Calculated properties

1. GaBAs2 (P-4m2), +2% biaxial strain in the (001) plane: DFT-PBEsol strain normal to the (001) plane -1.406 %